Computed values

Formula & Symmetry & Functional & Result \\
\hline
CaLa2ThN4 & I4/mmm & r2SCAN & Bader volume averaged over Ca sites 13.2 Å³; Bader volume averaged over La sites 19.7 Å³; Bader volume averaged over Th sites 19.5 Å³; Bader volume averaged over N sites 17.5 Å³ \\
Sn2TeSe3 & Pmn21 & r2SCAN+rVV10 & CIELAB lightness 67; a* coordinate in CIELAB color space 1; yellowness (b*) 6; C* value in CIELAB color space 6 \\
LaNiO3 & I4/mcm & r2SCAN+U & CIELAB lightness 46; a* coordinate in CIELAB color space 8; yellowness (b*) 4; C* value in CIELAB color space 9 \\
Pt5AgGe & P4/mmm & r2SCAN & unscreened Drude plasma frequency ħω_p 5.91 eV; lowest unscreened intraband plasma energy over electric-field directions 5.66 eV; position of the lowest plasmon resonance 22.67 eV; plasmonic FOM (−Re ε/Im ε) at 633 nm 0.61; solar absorptance αs (opaque) 30 %; visible light transmittance of a 10 nm film 23 % \\
Sc3Ru3Ga2B & P-62m & r2SCAN & Sc 3d partial density of states at the Fermi level per eV per Sc atom 0.41; Ru 4d partial density of states at the Fermi level per eV per Ru atom 0.34; Ga 4s partial density of states at the Fermi level per eV per Ga atom 0.023; Ga 4p partial density of states at the Fermi level per eV per Ga atom 0.36; B 2p partial density of states at the Fermi level per eV per B atom 0.17 \\
Ti2RhIrAs2 & Pm & r2SCAN shifted to the HSE06 gap & theoretical offset of the absorption onset above the band gap 0.44 eV; direct-transition absorption onset at α = 10 × 10⁴ cm⁻¹ 2.67 eV; direct-transition absorption coefficient α(589 nm) 0.16 per μm; ideal solar cell efficiency η (thickness L = 0.5 μm, direct absorption) 14.7 % \\
K2NaGaSb2 & Ibam & r2SCAN+rVV10 & electron density-of-states effective mass 1.5 m_0; Nc at 300 K 4.5e+19 cm^-3; spacing of the two lowest CBs 1.20 eV; effective mass (holes) 0.94 m_0; density-of-states mass md* for holes 1.4 m_0; effective density of states in the valence band at 300 K 4.1e+19 cm^-3 \\
Y3RuSn3 & C2/m & r2SCAN & elastic tensor component C46 2.9 GPa \\